DFT results

With r²SCAN, we obtain for monoclinic Ag2AuF3 (space group No. 12) a magnetic moment of 0.11 μ_B/atom.

Calculations on rhombohedral PuI3 (space group No. 148) with r²SCAN+rVV10 yield a magnetic moment of 0.00 μ_B/atom.

With r²SCAN, we obtain for cubic Nb6AuAl (space group No. 200) a magnetic moment of 0.24 μ_B/atom.

Calculations on cubic Fr2HgF6 (space group No. 225) with r²SCAN yield a magnetic moment of 0.00 μ_B/atom.

Calculations on HfMn10Si2 (space group Cmcm) with r²SCAN yield a magnetic moment of 0.32 μ_B/atom.

With r²SCAN+U, we obtain for CaFeO2Cl (space group C2/m) a magnetic moment of 0.00 μ_B/atom.

With r²SCAN, we obtain for cubic Y3ZnC (space group No. 221) a magnetic moment of 0.21 μ_B/atom.

Calculations on monoclinic Tl2CaFe3F12 (space group No. 12) with r²SCAN+U yield a magnetic moment of 0.22 μ_B/atom.